DFT results

- Ru(0001) (bare) versus SiOCH, represented by methylated amorphous SiO2 with 2.8 Si–CH3 and 1.4 OH per nm², initial uptake of bis(ethylcyclopentadienyl)ruthenium after the inhibitor diethyl sulfide (100 Pa; a full layer wherever it stays), p_precursor = 10 Pa: transition-state theory on optB88-vdW//r2SCAN+rVV10 (no better than guessing on published processes) (remark: r2SCAN+rVV10 missed its lab check on sticking probabilities; first steps on ideal surfaces, not a film's selectivity; one patch of a glass that a learned potential made; the slab may have a lower form; this approach missed its lab check on selectivity; uptake on Ru(0001) is rough; uptake on SiOCH may be too high) log10 of the uptake rate ratio of Ru(0001) to SiOCH at 250 °C 6.8, log10 of the uptake rate ratio of Ru(0001) to SiOCH at 350 °C 4.9